First-principles data

* β-MgMoO4 (space group C2/m): r²SCAN+rVV10 formation energy -2.5 eV per atom; vs lab value: formation enthalpy -341.2 kcal/mol (298 K, EMF)